DFT results

Calculations on a full inhibitor layer of methanethiol (bound by MeSH + OH* → CH3S* + H2O) on a-HfO2 with an OH site density of 6.7 sites/nm² (in-plane cell area 1.19 nm², areal density of 3.3 molecules/nm²) with r2SCAN+rVV10 (remark: one patch of a glass that a learned potential made) yield a top of the occupied states of the slab on the absolute (vacuum) energy scale of -5.76 eV and a conduction-band edge of the slab with respect to the vacuum level of -1.86 eV.
Calculations on the reaction SiH2CH3* + H* → SiH2* + CH4(g) (elimination from an adsorbed fragment; the group's CH3 leaves with the other site's H) at two bonded surface atoms (Si-SiH2CH3 and Si-H) on otherwise H-covered Si(110) (1.25 nm² cell) with r2SCAN+rVV10 (remark: its k-points omit Γ, so the gap may be too wide) yield an E_HOMO − E_vac of the slab before the reaction step of -5.13 eV and a lowest unoccupied eigenvalue of the slab prior to the step (E_vac = 0) of -3.07 eV.